First-principles data

According to r²SCAN ΔSCF, an O atom (neighbours Ga at 1.84 Å (which has 4 O), Ga at 1.86 Å (4 O), Zn at 2.06 Å (4 O); 3.56 Å from the defect) at an O vacancy holding one H (charge -1; as H on metal; the missing O was bonded to 2 In, 1 Ga and 1 Zn; nearest metals Ga at 1.8 Å, Zn at 1.9 Å, In at 2.3 Å, In at 3.5 Å and In at 3.6 Å) in amorphous InGaZnO4 (cooled at 270 K/ps) (remark: not checked against measurements; a learned potential made the glass; metals trap two of the electrons, and in HSE06 such forms are almost never as stable as charge +1; includes a lasting rearrangement of the glass; without the cell's charged background, about 0.2 eV higher per unit of positive charge) has a core-electron binding energy shift ΔCEBE of O 1s from the O mean in the defect-free film of -0.06 eV.